Relaxed structures from a DFT study of Cr at the Σ9 (221)[1-10] symmetric tilt grain boundary in bcc Mo

They can include metastable forms and reference structures, such as a clean host or a free molecule. Learned potentials proposed many of the starting structures, and made any amorphous part.

A periodic cell (1 Cr and 143 Mo atoms, net moment 2.7 μB), relaxed in r2SCAN with the first 21 atoms held:
144
Lattice="6.6838 6.6838 0 -6.6838 6.6838 0 0 0 25.7116" pbc="T T T"
Mo -2.228 5.874 0.525
Mo 2.228 5.874 0.525
Mo 0 12.558 0.525
Mo 0 4.36 0.55
Mo -2.228 11.044 0.55
Mo 2.228 11.044 0.55
Mo -2.228 2.847 0.97
Mo 2.228 2.847 0.97
Mo 0 9.531 0.97
Mo 0 1.44 1.784
Mo -2.228 8.124 1.784
Mo 2.228 8.124 1.784
Mo -2.228 5.255 23.908
Mo 2.228 5.255 23.908
Mo 0 11.939 23.908
Mo -4.456 6.87 24.622
Mo 0 6.87 24.622
Mo 4.456 6.87 24.622
Mo 0 1.664 24.924
Mo -2.228 8.348 24.924
Mo 2.228 8.348 24.924
Mo -4.456 6.613 2.279
Mo 0 6.614 2.278
Mo 4.456 6.613 2.277
Mo -2.228 5.049 2.838
Mo 2.228 5.05 2.839
Mo -0.001 11.734 2.838
Mo -2.228 10.285 3.25
Mo 0 3.602 3.25
Mo 2.228 10.286 3.25
Mo -4.456 8.805 3.806
Mo -0.001 8.805 3.806
Mo 4.457 8.805 3.806
Mo -0.001 0.652 4.367
Mo -2.229 7.335 4.367
Mo 2.227 7.336 4.367
Mo -4.456 5.833 4.875
Mo 0 5.833 4.877
Mo 4.456 5.834 4.877
Mo -2.229 4.342 5.391
Mo 2.227 4.343 5.391
Mo -0.001 11.026 5.391
Mo 0 2.858 5.92
Mo -2.228 9.543 5.92
Mo 2.228 9.542 5.919
Mo -4.457 8.06 6.441
Mo -0.001 8.06 6.441
Mo 4.455 8.06 6.441
Mo -2.228 6.568 6.976
Mo 2.228 6.569 6.976
Mo 0 13.252 6.976
Mo -4.455 5.086 7.503
Mo 0.002 5.086 7.5
Mo 4.455 5.086 7.5
Mo -2.226 3.593 8.015
Mo 2.228 3.595 8.017
Mo -0.002 10.277 8.014
Mo 0 2.118 8.536
Mo -2.229 8.802 8.536
Mo 2.228 8.803 8.533
Mo -4.456 7.307 9.073
Mo -0.001 7.305 9.077
Mo 4.457 7.305 9.078
Mo -2.225 5.824 9.592
Mo 2.228 5.828 9.594
Mo -0.003 12.508 9.592
Mo 2.228 11.035 10.139
Mo 0 4.351 10.158
Mo -2.228 11.035 10.159
Mo -2.229 2.864 10.643
Mo 2.227 2.869 10.645
Mo -0.001 9.548 10.642
Mo 0.001 1.441 11.054
Mo -2.226 8.125 11.053
Mo 2.228 8.119 11.052
Mo -4.456 6.517 11.725
Mo -0.004 6.505 11.751
Mo 4.461 6.505 11.752
Mo -2.235 5.023 12.077
Mo 2.228 5.04 12.076
Mo 0.008 11.707 12.077
Mo 0.01 0.788 13.38
Mo -2.186 2.287 13.398
Mo 2.227 2.312 13.408
Mo -2.239 7.471 13.379
Mo 2.228 7.515 13.388
Mo -0.043 8.97 13.397
Cr 2.227 10.542 13.697
Mo 0.005 3.825 13.837
Mo -2.235 10.509 13.838
Mo 2.227 5.233 14.641
Mo -2.202 5.234 14.664
Mo -0.028 11.918 14.663
Mo -4.457 6.72 15.131
Mo 0 6.748 15.132
Mo 4.455 6.748 15.132
Mo 0.009 1.623 15.696
Mo -2.239 8.307 15.695
Mo 2.227 8.311 15.709
Mo -2.234 3.071 16.104
Mo 2.227 3.069 16.114
Mo 0.005 9.755 16.103
Mo -4.457 4.556 16.663
Mo 0.007 4.553 16.665
Mo 4.447 4.553 16.665
Mo -2.225 6.023 17.226
Mo 2.226 6.028 17.216
Mo -0.007 12.707 17.226
Mo -4.457 7.526 17.732
Mo -0.005 7.527 17.733
Mo 4.459 7.526 17.733
Mo -0.004 2.335 18.248
Mo -2.228 9.019 18.247
Mo 2.226 9.018 18.252
Mo -2.226 3.819 18.775
Mo 2.227 3.817 18.781
Mo -0.004 10.502 18.775
Mo -4.458 5.303 19.296
Mo 0.003 5.304 19.299
Mo 4.45 5.303 19.299
Mo -0.001 0.111 19.834
Mo -2.229 6.795 19.834
Mo 2.227 6.797 19.833
Mo -4.456 8.278 20.355
Mo -0.001 8.279 20.357
Mo 4.456 8.279 20.357
Mo -0.002 3.089 20.873
Mo -2.227 9.773 20.873
Mo 2.227 9.774 20.871
Mo -2.23 4.566 21.388
Mo 2.227 4.564 21.391
Mo 0 11.251 21.388
Mo -4.457 6.066 21.939
Mo -0.001 6.066 21.937
Mo 4.455 6.066 21.937
Mo -0.001 0.86 22.448
Mo -2.229 7.544 22.447
Mo 2.227 7.544 22.447
Mo -2.23 2.341 23.013
Mo 2.227 2.341 23.012
Mo 0 9.025 23.013
Mo -0.002 3.826 23.495
Mo -2.229 10.51 23.495
Mo 2.227 10.51 23.494

A slab (1 Cr and 144 Mo atoms, net moment 3.7 μB), relaxed in r2SCAN with the first 21 atoms held:
145
Lattice="6.6838 6.6838 0 -6.6838 6.6838 0 0 0 37.46" pbc="T T F"
Mo -2.228 5.254 17.166
Mo 2.228 5.254 17.166
Mo 0 11.938 17.166
Mo -4.456 6.879 17.912
Mo 0 6.879 17.912
Mo 4.456 6.879 17.912
Mo 0 1.674 18.195
Mo -2.228 8.359 18.195
Mo 2.228 8.358 18.195
Mo 0 4.345 19.529
Mo -2.228 5.859 19.489
Mo 2.228 5.86 19.489
Mo -2.228 11.029 19.529
Mo 2.228 11.029 19.529
Mo 0 12.543 19.489
Mo -2.228 2.831 19.951
Mo 2.228 2.831 19.951
Mo 0 9.515 19.951
Mo 0 1.417 20.765
Mo -2.228 8.102 20.765
Mo 2.228 8.101 20.765
Mo 0 0.929 6.494
Mo -2.228 7.613 6.494
Mo 2.228 7.613 6.494
Mo -2.228 2.351 6.952
Mo 2.228 2.351 6.952
Mo 0 9.034 6.952
Mo 0 3.865 7.424
Mo -2.228 10.549 7.424
Mo 2.228 10.549 7.424
Mo -2.228 5.331 7.859
Mo 2.228 5.331 7.859
Mo 0 12.015 7.859
Mo -4.456 6.792 8.299
Mo 0 6.792 8.299
Mo 4.456 6.792 8.299
Mo 0 1.589 8.869
Mo -2.228 8.273 8.869
Mo 2.228 8.273 8.869
Mo -2.228 3.066 9.407
Mo 2.228 3.066 9.407
Mo 0 9.75 9.407
Mo -4.456 4.557 9.911
Mo 0 4.557 9.911
Mo 4.456 4.557 9.911
Mo -2.228 6.05 10.45
Mo 2.228 6.05 10.45
Mo 0 12.734 10.45
Mo -4.456 7.539 10.978
Mo 0 7.539 10.978
Mo 4.456 7.539 10.978
Mo 0 2.345 11.538
Mo -2.228 9.029 11.538
Mo 2.228 9.028 11.538
Mo -2.228 3.833 12.051
Mo 2.228 3.833 12.051
Mo 0 10.517 12.051
Mo -4.456 5.326 12.56
Mo 0 5.326 12.56
Mo 4.456 5.326 12.56
Mo 0 0.123 13.099
Mo -2.228 6.807 13.099
Mo 2.228 6.807 13.099
Mo -4.456 8.284 13.627
Mo 0 8.284 13.627
Mo 4.456 8.284 13.627
Mo 0 3.094 14.129
Mo -2.228 9.778 14.129
Mo 2.228 9.778 14.129
Mo -2.228 4.568 14.645
Mo 2.228 4.568 14.645
Mo 0 11.252 14.645
Mo -4.456 6.059 15.197
Mo 0 6.059 15.197
Mo 4.456 6.059 15.197
Mo 0 0.858 15.712
Mo -2.228 7.542 15.712
Mo 2.228 7.542 15.712
Mo -2.228 2.339 16.265
Mo 2.228 2.339 16.265
Mo 0 9.022 16.265
Mo 0 3.828 16.749
Mo -2.228 10.512 16.749
Mo 2.228 10.512 16.749
Mo -4.457 6.593 21.27
Mo 0.001 6.593 21.27
Mo 4.456 6.592 21.268
Mo -2.228 5.027 21.812
Mo 2.228 5.027 21.812
Mo 0 11.711 21.812
Mo 0 3.576 22.23
Mo -2.228 10.259 22.229
Mo 2.228 10.26 22.23
Mo -4.456 8.78 22.796
Mo 0 8.78 22.796
Mo 4.456 8.78 22.789
Mo -2.228 7.314 23.349
Mo 0 0.632 23.35
Mo 2.228 7.316 23.35
Mo -4.456 5.812 23.847
Mo 0 5.812 23.847
Mo 4.456 5.813 23.849
Mo -2.228 4.327 24.364
Mo 2.227 4.327 24.364
Mo 0.001 11.011 24.364
Mo -0.004 2.848 24.897
Mo -2.228 9.536 24.9
Mo 2.232 9.532 24.897
Mo -4.455 8.046 25.413
Mo -0.001 8.046 25.413
Mo 4.456 8.043 25.421
Mo -2.228 6.557 25.93
Mo 2.225 6.551 25.934
Mo 0.003 13.235 25.934
Mo -4.457 5.063 26.485
Mo 0.001 5.063 26.485
Mo 4.456 5.069 26.477
Mo -2.228 3.579 27.02
Mo 2.216 3.569 27.013
Mo 0.011 10.253 27.013
Mo -2.228 8.772 27.539
Mo 0.003 2.086 27.552
Mo 2.224 8.77 27.552
Mo 4.456 7.289 28.048
Mo -4.456 7.274 28.063
Mo 0 7.274 28.063
Mo -2.228 5.792 28.582
Mo 2.227 5.802 28.597
Mo 0.001 12.486 28.597
Mo -2.228 11.016 29.078
Mo -0.006 4.312 29.171
Mo 2.234 10.996 29.171
Mo -2.228 2.837 29.604
Mo 2.23 2.865 29.643
Mo -0.003 9.549 29.643
Mo -0.005 1.381 30.048
Mo 2.233 8.065 30.048
Mo -2.228 8.037 30.066
Mo 4.456 6.516 30.538
Mo -4.448 6.577 30.525
Mo -0.008 6.577 30.525
Mo 2.219 5.145 30.999
Mo -2.228 5.151 30.957
Mo 0.008 11.829 30.999
Cr -2.228 10.285 31.601

A slab (1 Cr and 143 Mo atoms, net moment 3.5 μB), relaxed in r2SCAN with the first 21 atoms held:
144
Lattice="6.6838 6.6838 0 -6.6838 6.6838 0 0 0 37.46" pbc="T T F"
Mo -2.228 5.254 17.166
Mo 2.228 5.254 17.166
Mo 0 11.938 17.166
Mo -4.456 6.879 17.912
Mo 0 6.879 17.912
Mo 4.456 6.879 17.912
Mo 0 1.674 18.195
Mo -2.228 8.359 18.195
Mo 2.228 8.358 18.195
Mo 0 4.345 19.529
Mo -2.228 5.859 19.489
Mo 2.228 5.86 19.489
Mo -2.228 11.029 19.529
Mo 2.228 11.029 19.529
Mo 0 12.543 19.489
Mo -2.228 2.831 19.951
Mo 2.228 2.831 19.951
Mo 0 9.515 19.951
Mo 0 1.417 20.765
Mo -2.228 8.102 20.765
Mo 2.228 8.101 20.765
Mo 0 0.93 6.494
Mo -2.228 7.614 6.494
Mo 2.228 7.614 6.494
Mo -2.228 2.351 6.951
Mo 2.228 2.351 6.951
Mo 0 9.035 6.951
Mo 0 3.865 7.423
Mo -2.228 10.549 7.424
Mo 2.228 10.549 7.424
Mo -2.228 5.331 7.858
Mo 2.228 5.332 7.858
Mo 0 12.015 7.858
Mo -4.456 6.793 8.299
Mo 0 6.793 8.299
Mo 4.456 6.793 8.299
Mo 0 1.589 8.868
Mo -2.228 8.273 8.868
Mo 2.228 8.273 8.868
Mo -2.228 3.066 9.406
Mo 2.228 3.067 9.406
Mo 0 9.75 9.406
Mo -4.456 4.557 9.91
Mo 0 4.557 9.91
Mo 4.456 4.557 9.91
Mo -2.228 6.05 10.45
Mo 2.228 6.05 10.45
Mo 0 12.734 10.45
Mo -4.456 7.54 10.977
Mo 0 7.539 10.977
Mo 4.456 7.54 10.977
Mo 0 2.345 11.538
Mo -2.228 9.029 11.538
Mo 2.228 9.029 11.538
Mo -2.228 3.834 12.051
Mo 2.228 3.834 12.051
Mo 0 10.517 12.051
Mo -4.456 5.326 12.559
Mo 0 5.326 12.56
Mo 4.456 5.326 12.559
Mo 0 0.123 13.098
Mo -2.228 6.807 13.098
Mo 2.228 6.807 13.098
Mo -4.456 8.284 13.627
Mo 0 8.284 13.627
Mo 4.456 8.284 13.627
Mo 0 3.094 14.129
Mo -2.228 9.778 14.129
Mo 2.228 9.778 14.129
Mo -2.228 4.568 14.644
Mo 2.228 4.568 14.644
Mo 0 11.252 14.645
Mo -4.456 6.059 15.197
Mo 0 6.059 15.197
Mo 4.456 6.059 15.197
Mo 0 0.858 15.712
Mo -2.228 7.542 15.711
Mo 2.228 7.542 15.711
Mo -2.228 2.339 16.264
Mo 2.228 2.339 16.264
Mo 0 9.022 16.264
Mo 0 3.828 16.749
Mo -2.228 10.511 16.748
Mo 2.228 10.511 16.748
Mo -4.454 6.591 21.262
Mo 0 6.592 21.265
Mo 4.454 6.591 21.262
Mo -2.231 5.026 21.814
Mo 2.231 5.026 21.814
Mo 0 11.711 21.815
Mo 0 3.578 22.229
Mo -2.225 10.26 22.229
Mo 2.225 10.26 22.229
Mo -4.457 8.78 22.795
Mo 0 8.778 22.794
Mo 4.457 8.78 22.795
Mo 0 0.631 23.338
Mo -2.227 7.314 23.348
Mo 2.227 7.314 23.348
Mo 0 5.807 23.843
Mo -4.461 5.814 23.855
Mo 4.461 5.814 23.855
Mo -2.23 4.326 24.359
Mo 2.231 4.326 24.359
Mo 0 11.011 24.368
Mo 0 2.838 24.906
Mo -2.228 9.534 24.894
Mo 2.228 9.534 24.894
Mo -4.458 8.04 25.41
Mo 0 8.047 25.417
Mo 4.459 8.04 25.41
Mo -2.224 6.552 25.928
Mo 2.225 6.552 25.928
Mo 0 13.229 25.961
Mo -4.453 5.057 26.488
Mo 0 5.055 26.477
Mo 4.454 5.058 26.488
Mo -2.234 3.569 27.016
Mo 2.235 3.57 27.016
Mo 0 10.253 27.02
Mo -2.241 8.767 27.54
Mo 2.242 8.767 27.54
Mo 0 2.087 27.551
Mo -4.443 7.271 28.061
Mo 0 7.277 28.058
Mo 4.444 7.271 28.061
Mo -2.221 5.791 28.583
Mo 2.222 5.791 28.583
Mo 0.001 12.493 28.594
Mo 0 4.3 29.147
Mo -2.19 11.011 29.171
Mo 2.191 11.011 29.171
Mo -2.224 2.864 29.598
Mo 2.225 2.864 29.598
Mo 0.001 9.498 29.572
Mo 0.001 1.336 30.043
Mo -2.245 8.088 30.047
Mo 2.246 8.088 30.047
Mo 0.001 6.545 30.499
Mo -4.366 6.607 30.506
Mo 4.367 6.607 30.506
Mo -2.227 5.124 30.956
Mo 2.228 5.124 30.956
Cr 0.001 11.816 31.142

A slab (1 Cr and 143 Mo atoms, net moment 2.3 μB), relaxed in r2SCAN with the first 21 atoms held:
144
Lattice="6.6838 6.6838 0 -6.6838 6.6838 0 0 0 37.46" pbc="T T F"
Mo -2.228 5.254 17.166
Mo 2.228 5.254 17.166
Mo 0 11.938 17.166
Mo -4.456 6.879 17.912
Mo 0 6.879 17.912
Mo 4.456 6.879 17.912
Mo 0 1.674 18.195
Mo -2.228 8.359 18.195
Mo 2.228 8.358 18.195
Mo 0 4.345 19.529
Mo -2.228 5.859 19.489
Mo 2.228 5.86 19.489
Mo -2.228 11.029 19.529
Mo 2.228 11.029 19.529
Mo 0 12.543 19.489
Mo -2.228 2.831 19.951
Mo 2.228 2.831 19.951
Mo 0 9.515 19.951
Mo 0 1.417 20.765
Mo -2.228 8.102 20.765
Mo 2.228 8.101 20.765
Mo 0 0.929 6.494
Mo -2.228 7.613 6.494
Mo 2.228 7.612 6.494
Mo -2.228 2.35 6.952
Mo 2.228 2.35 6.952
Mo 0 9.034 6.952
Mo 0 3.865 7.424
Mo -2.228 10.549 7.424
Mo 2.228 10.548 7.424
Mo -2.228 5.331 7.859
Mo 2.228 5.331 7.859
Mo 0 12.015 7.859
Mo -4.456 6.792 8.299
Mo 0 6.792 8.299
Mo 4.456 6.792 8.299
Mo 0 1.588 8.868
Mo -2.228 8.272 8.868
Mo 2.228 8.272 8.868
Mo -2.228 3.066 9.406
Mo 2.228 3.066 9.406
Mo 0 9.75 9.406
Mo -4.456 4.557 9.911
Mo 0 4.557 9.911
Mo 4.456 4.557 9.911
Mo -2.228 6.05 10.45
Mo 2.228 6.05 10.45
Mo 0 12.734 10.45
Mo -4.456 7.539 10.978
Mo 0 7.539 10.977
Mo 4.456 7.539 10.978
Mo 0 2.344 11.538
Mo -2.228 9.028 11.538
Mo 2.228 9.028 11.538
Mo -2.228 3.833 12.051
Mo 2.228 3.833 12.051
Mo 0 10.517 12.051
Mo -4.456 5.326 12.56
Mo 0 5.326 12.56
Mo 4.456 5.326 12.56
Mo 0 0.123 13.099
Mo -2.228 6.807 13.099
Mo 2.228 6.807 13.099
Mo -4.456 8.284 13.627
Mo 0 8.284 13.627
Mo 4.456 8.284 13.627
Mo 0 3.094 14.129
Mo -2.228 9.778 14.129
Mo 2.228 9.778 14.13
Mo -2.228 4.568 14.645
Mo 2.228 4.568 14.645
Mo 0 11.252 14.645
Mo -4.456 6.059 15.197
Mo 0 6.059 15.197
Mo 4.456 6.059 15.197
Mo 0 0.858 15.712
Mo -2.228 7.542 15.712
Mo 2.228 7.541 15.712
Mo -2.228 2.338 16.265
Mo 2.228 2.338 16.266
Mo 0 9.022 16.265
Mo 0 3.828 16.749
Mo -2.228 10.512 16.749
Mo 2.228 10.511 16.75
Mo -4.456 6.59 21.27
Mo -0.001 6.591 21.271
Mo 4.457 6.591 21.271
Mo -2.23 5.024 21.812
Mo 2.228 5.026 21.81
Mo 0.002 11.708 21.812
Mo -0.001 3.574 22.231
Mo -2.227 10.258 22.232
Mo 2.228 10.257 22.232
Mo -4.456 8.779 22.789
Mo 0 8.778 22.796
Mo 4.456 8.778 22.796
Mo 0.002 0.63 23.354
Mo -2.23 7.314 23.354
Mo 2.228 7.312 23.351
Mo -4.456 5.811 23.85
Mo 0 5.809 23.844
Mo 4.455 5.809 23.844
Mo -2.229 4.324 24.363
Mo 2.228 4.322 24.364
Mo 0.001 11.008 24.363
Mo -0.001 2.845 24.898
Mo -2.228 9.529 24.898
Mo 2.228 9.533 24.904
Mo -4.456 8.039 25.423
Mo 0.003 8.042 25.416
Mo 4.452 8.042 25.416
Mo -2.221 6.544 25.928
Mo 2.228 6.548 25.929
Mo -0.007 13.228 25.928
Mo -4.456 5.063 26.49
Mo -0.006 5.058 26.489
Mo 4.461 5.059 26.489
Mo -2.229 3.567 27.02
Mo 2.228 3.575 27.009
Mo 0.001 10.25 27.02
Mo -0.006 2.075 27.552
Mo -2.222 8.759 27.552
Mo 2.228 8.765 27.555
Mo -4.456 7.292 28.009
Mo 0.001 7.264 28.059
Mo 4.455 7.264 28.059
Mo -2.251 5.801 28.61
Mo 2.228 5.788 28.59
Mo 0.022 12.485 28.61
Mo 0.002 4.304 29.157
Mo -2.23 10.988 29.157
Mo 2.228 10.987 29.175
Mo 2.228 2.822 29.583
Mo -2.223 2.856 29.615
Mo -0.005 9.54 29.615
Mo -0.011 1.38 30.039
Mo -2.218 8.064 30.039
Mo 2.228 8.066 30.045
Mo -0.002 6.54 30.512
Mo 4.457 6.54 30.512
Cr -4.456 6.577 30.491
Mo -2.18 5.114 30.96
Mo 2.228 5.118 30.954
Mo -0.048 11.798 30.96

A slab (1 Cr and 143 Mo atoms, net moment 3.5 μB), relaxed in r2SCAN with the first 21 atoms held:
144
Lattice="6.6838 6.6838 0 -6.6838 6.6838 0 0 0 37.46" pbc="T T F"
Mo -2.228 5.254 17.166
Mo 2.228 5.254 17.166
Mo 0 11.938 17.166
Mo -4.456 6.879 17.912
Mo 0 6.879 17.912
Mo 4.456 6.879 17.912
Mo 0 1.674 18.195
Mo -2.228 8.359 18.195
Mo 2.228 8.358 18.195
Mo 0 4.345 19.529
Mo -2.228 5.859 19.489
Mo 2.228 5.86 19.489
Mo -2.228 11.029 19.529
Mo 2.228 11.029 19.529
Mo 0 12.543 19.489
Mo -2.228 2.831 19.951
Mo 2.228 2.831 19.951
Mo 0 9.515 19.951
Mo 0 1.417 20.765
Mo -2.228 8.102 20.765
Mo 2.228 8.101 20.765
Cr 2.228 7.604 6.323
Mo 0 0.918 6.506
Mo -2.228 7.602 6.506
Mo 2.228 2.333 6.966
Mo -2.137 2.395 6.957
Mo -0.091 9.079 6.957
Mo -0.017 3.879 7.418
Mo 2.228 10.493 7.423
Mo -2.211 10.562 7.418
Mo -2.232 5.338 7.866
Mo 2.228 5.287 7.892
Mo 0.004 12.021 7.866
Mo -4.456 6.776 8.319
Mo 0.036 6.803 8.295
Mo 4.42 6.803 8.295
Mo 0.007 1.583 8.882
Mo -2.234 8.267 8.882
Mo 2.228 8.284 8.872
Mo -2.216 3.065 9.406
Mo 2.228 3.071 9.41
Mo -0.012 9.748 9.406
Mo -4.456 4.561 9.909
Mo -0.014 4.556 9.921
Mo 4.47 4.556 9.921
Mo 2.228 6.048 10.448
Mo -2.222 6.047 10.452
Mo -0.006 12.731 10.452
Mo -4.456 7.532 10.985
Mo -0.003 7.534 10.975
Mo 4.459 7.534 10.975
Mo 0.004 2.345 11.541
Mo -2.232 9.029 11.541
Mo 2.228 9.024 11.507
Mo 2.228 3.837 12.047
Mo -2.231 3.829 12.054
Mo 0.003 10.513 12.054
Mo -4.456 5.315 12.553
Mo 0 5.326 12.565
Mo 4.456 5.326 12.565
Mo -0.002 0.123 13.101
Mo -2.226 6.807 13.101
Mo 2.228 6.806 13.093
Mo -4.456 8.28 13.632
Mo 0.006 8.286 13.619
Mo 4.45 8.286 13.619
Mo 0.001 3.094 14.13
Mo -2.229 9.778 14.13
Mo 2.228 9.777 14.14
Mo -2.23 4.568 14.644
Mo 2.228 4.567 14.646
Mo 0.002 11.252 14.644
Mo -4.456 6.063 15.197
Mo 0.002 6.06 15.198
Mo 4.454 6.061 15.198
Mo -0.003 0.857 15.711
Mo -2.225 7.541 15.711
Mo 2.228 7.543 15.711
Mo -2.226 2.337 16.272
Mo 2.228 2.339 16.269
Mo -0.002 9.021 16.272
Mo 0 3.828 16.748
Mo -2.228 10.512 16.748
Mo 2.228 10.512 16.746
Mo -4.456 6.59 21.269
Mo 0 6.59 21.269
Mo 4.456 6.59 21.269
Mo -2.228 5.026 21.813
Mo 2.228 5.025 21.813
Mo 0 11.709 21.813
Mo 0 3.574 22.231
Mo -2.228 10.258 22.231
Mo 2.228 10.258 22.23
Mo -4.456 8.778 22.796
Mo 0 8.778 22.796
Mo 4.456 8.778 22.796
Mo 0 0.629 23.349
Mo -2.228 7.313 23.349
Mo 2.228 7.313 23.349
Mo -4.456 5.81 23.847
Mo 0 5.81 23.847
Mo 4.456 5.81 23.847
Mo -2.228 4.325 24.363
Mo 2.228 4.325 24.363
Mo 0 11.009 24.363
Mo 0 2.848 24.899
Mo -2.228 9.532 24.899
Mo 2.228 9.532 24.899
Mo -4.456 8.042 25.414
Mo 0 8.042 25.414
Mo 4.456 8.042 25.414
Mo -2.228 6.549 25.931
Mo 2.228 6.549 25.931
Mo 0 13.233 25.931
Mo -4.456 5.06 26.486
Mo 0 5.06 26.486
Mo 4.456 5.06 26.486
Mo -2.228 3.57 27.018
Mo 2.228 3.57 27.018
Mo 0 10.254 27.018
Mo 0 2.081 27.551
Mo -2.228 8.765 27.551
Mo 2.228 8.765 27.551
Mo -4.456 7.27 28.061
Mo 0 7.27 28.061
Mo 4.456 7.27 28.061
Mo -2.228 5.794 28.597
Mo 2.228 5.794 28.597
Mo 0 12.478 28.597
Mo 0 4.313 29.167
Mo -2.228 10.997 29.167
Mo 2.228 10.997 29.167
Mo -2.228 2.855 29.606
Mo 2.228 2.855 29.606
Mo 0 9.539 29.606
Mo 0 1.388 30.042
Mo -2.228 8.072 30.042
Mo 2.228 8.072 30.042
Mo -4.456 6.561 30.512
Mo 0 6.561 30.513
Mo 4.456 6.561 30.513
Mo -2.228 5.134 30.969
Mo 2.228 5.134 30.969
Mo 0 11.818 30.969
